Simulation summary

compound, space group, system, functional, remark, ¹³C Fermi contact term a [MHz], axial component b of the carbon-13 hyperfine tensor (A∥ = a + 2b) [MHz], net spin within the atom's Voronoi cell [electrons]
4H-SiC, P63mc, "Pt on Si's site, 4H polytype, charge -2, spin 1, on the hexagonal site of Si, about C3v symmetry, nucleus: C with 4 Si at 1.86 to 1.90 Å, 4.78 Å from the atom with the most spin, mean of 3 alike", DD-PBE0 on HSE06 geometries, the ground state is unsure, 2.00, 0.28, 0.004